First-principles data

Crystal  Space group  Method  Calculated smallest valence-to-conduction band gap at the same k-point [eV]
SiGe  Imm2, orthorhombic  PBE0  1.750